## molybdenum [Im-3m, No. 229], Ti on one Mo site paired with F displaced from the center of a second, vacant Mo site, 108-site supercell, 2.07 Å apart, on lattice sites 2.73 Å apart, sharing 1 host neighbour, F beside 3 Mo
r2SCAN meta-GGA results
remark: this method missed its lab check on indium's pairs in Cu and Ag; may include binding to the vacancy beside F
Eb (positive if bound): 0.395 eV

## vacant Al site close to the coherent, pseudomorphic Al0.5Ga0.5N/GaN(0001) interface, 3.5 Å into the Al0.5Ga0.5N from interface 2, the N face, (000-1), of GaN against Al0.5Ga0.5N, at a site bonded to 4 N
HSE06 hybrid DFT results
remark: one site in one model; one charge is only metastable; the defect moves or rebonds away from this site; not converged with the cell's size; this method missed its lab check
trap energy ET − EV for the +4/+3 transition, with respect to the GaN valence band: -0.11 eV
CTL (+4/+3) depth below the GaN CBM: 3.32 eV
trap energy ET − EV for the +4/+3 transition, with respect to the Al0.5Ga0.5N valence band: 0.31 eV
CTL (+4/+3) depth below the Al0.5Ga0.5N CBM: 3.84 eV

## bixbyite indium oxide, Y-for-In substitution (Y_In), on the In site with 6 O neighbours at a mean 2.19 Å, net spin 1 μB at charge +1 and 0 μB at charge 0
DD-r2SCAN results
remark: such values missed their lab check
vertical emission energy for radiative capture of an electron by the defect in charge state +1: 1.55 eV

## bare Ir(111) substrate, ordered monolayer of the sulfonic acid C8H18O3S (R-SO3H → RSO3* + ½ H2, R = octyl), 4.49 molecules per nm², 2 per cell
rev-vdW-DF2 results
number of tail bonds in the gauche conformation: 0 per cell
mean number of surface anchoring bonds: 2.5 per molecule
bond length ⟨r(O_mol–Ir_surf)⟩: 2.24 Å

## Si-C scission in Si(OH)3-CF3 by H3O⁺-mediated hydrolysis in water, modelling a low-k film before or after plasma exposure, 3 further explicit waters, etchant at 1 mol/L, an alternative to the lowest path found, associative path
LC-ωPBE-D3(BJ)/SMD//B3LYP-D4 results
remark: this method missed its lab check; probably too high, as the hydronium must stay beside the bond
activation free energy at 25 °C (largest rise from the reactants or any earlier minimum): 170.2 kJ/mol

## bulk GaSb (F-43m) in which 3.12% of the gallium sites are occupied by zinc (impurity density 5.5×10²⁰ cm⁻³), periodic array of neutral dopants, at the undoped r2SCAN+rVV10 lattice
r2SCAN meta-GGA results
remark: not checked against measurements
change in Fermi level penetration into the valence band caused by the spin–orbit interaction (undoped host, rigid-band model, matched hole concentration): 0.173 eV

## aqueous reaction HF + H16Ge10O (SMILES [OH][Ge]12[GeH2][GeH]3[GeH2][GeH]([GeH2][GeH]([GeH2]3)[GeH2]1)[GeH2]2) → H17FGe10O (SMILES [OH][Ge]1([F])[GeH2][GeH]2[GeH2][GeH]([GeH3])[GeH2][GeH]([GeH2]2)[GeH2]1), undissociated molecules at 1 mol/L in pure water, no explicit solvent
LC-ωPBE-D3(BJ)/SMD//B3LYP-D4 results
remark: checked against only a few measurements; the continuum hydrates HF too weakly
ΔG_rxn at 25 °C: -7.5 kJ/mol

## hydroxylated monoclinic ZrO2(001), with 7.5 bridging OH per nm², C atom (in C4H13HfN2O; bonded to 3 H and N; one of 4 alike) of the adsorbed product of the step O-Hf(NMe2)3* + H2O → O-Hf(NMe2)2(OH)* + HNMe2 (earlier: Hf(NMe2)4 binds at O-H and loses NMe2 as HNMe2), coverage 0.93 per nm²
PBEsol ΔSCF on r2SCAN+rVV10 geometries results
remark: not checked against measurements; the product may have lower forms
C 1s core-level shift (CLS) vs. C bonded to 3 H and N in gas-phase TDMAH, averaged over 8 such atoms: -0.48 eV

## gas-phase reaction CoCp2 + C6H5OH → Co(OC6H5)Cp + CpH, second reactant: a molecular model of a phenolic hydroxyl; surface modeled: an oxidised carbon mask, or a resist
transition-state theory with Eckart tunneling on ωB97M-V//ωB97X-D3(BJ) results
remark: not checked against measurements; needs a change of spin, so may be far slower; another path, which needs no crossing of spins, may set the rate
decadic logarithm of the per-collision reaction probability at 100 °C, quartet pathway, high-pressure limit: -12.8
decadic logarithm of the per-collision reaction probability at 200 °C, quartet pathway, high-pressure limit: -11.1
decadic logarithm of the per-collision reaction probability at 300 °C, quartet pathway, high-pressure limit: -10.1
decadic logarithm of the per-collision reaction probability at 400 °C, quartet pathway, high-pressure limit: -9.3

## α-cristobalite SiO2(101) surface with 4.9 single silanol groups per nm², O atom (in C9H21O3Ti; bonded to C and Ti; one of 3 alike) of the adsorbed product of the step O-SiMe3* + Ti(OiPr)4 → O-Ti(OiPr)3* + SiMe3(OiPr) (earlier: SiMe3(NMe2) binds at O-H and loses NMe2 as HNMe2), coverage 0.61 per nm²
r2SCAN ΔSCF on r2SCAN+rVV10 geometries results
remark: its lab check passed, but had no case like this; the product may have lower forms
BE(O 1s) relative to E_vac of the surface prior to adsorption (single-line experimental calibration): 537.10 eV
O 1s core-level shift with respect to the substrate line: -0.87 eV
initial-state term of ΔEB(O 1s) relative to the substrate line: 0.09 eV
final-state component of the O 1s CLS (referenced to the substrate line): -0.96 eV

## Al3Ru2 [I4/mmm, No. 139], Ar in an interstitial position (Ar_i), most stable site, Ar next to 2 Al and 4 Ru, host Al displaced off the lattice sites, Ar taken from Ar gas
RPBE on rescaled r2SCAN geometries results
remark: not checked against measurements; the small cell strains the interstitial, raising its energy
solution energy E_sol excluding zero-point energy: 11.07 eV
dissolution energy with r2SCAN zero-point correction: 11.12 eV

## CH3CHCHC(CH3)O adsorbed on Al-terminated NiAl(100)
detailed balance with unit sticking on rev-vdW-DF2 results
remark: this method missed its lab check on binding energies
log10 of the desorption rate constant in s⁻¹ at 200 °C: -16.2
log10 of the desorption rate constant in s⁻¹ at 300 °C: -10.1
log10 of the desorption rate constant in s⁻¹ at 400 °C: -5.8

## O vacancy with added NH near the interface of amorphous SiO2 on amorphous InGaZnO4, 0.3 Å into the amorphous SiO2 from interface 1
HISS results
remark: one site in one model; a metastable level in HSE06; the passivant doesn't stay bonded at the defect; the same calculation in HSE06 missed its lab check
trap energy ET − EV for the +1/0 transition, with respect to the a-InGaZnO4 valence band: 2.32 eV

## tetragonal perovskite barium titanate, Ca-for-Ba substitution (Ca_Ba)
r2SCAN with HSE06 band edges results
remark: the perfect host is probably unstable at 0 K; the carriers may be the host's own; a charge may not be stable
highest thermodynamically stable charge state: 2 e

## zircon-type hafnium silicate, Ni-for-Hf substitution (Ni_Hf), charge -1, spin 3/2, about Cs symmetry, nucleus: O with 1 Si at 1.62 Å, 1 Ni at 2.13 Å and 1 Hf at 2.21 Å, 2.13 Å from the atom with the most spin
HSE06 hybrid DFT results
smallest-magnitude principal value of the ¹⁷O hyperfine tensor: -14.4 MHz
¹⁷O HFC principal value Aii (second largest in magnitude): -14.4 MHz
¹⁷O HFC principal value Aii (greatest in magnitude): -25.4 MHz
core contribution to the ¹⁷O Fermi contact term: 2.31 MHz

## ditungsten carbide [P-31m, No. 162], Rh in an interstitial position (Rh_i)
r2SCAN meta-GGA results
remark: not checked against measurements
solution energy of Rh relative to bulk Rh: 3.96 eV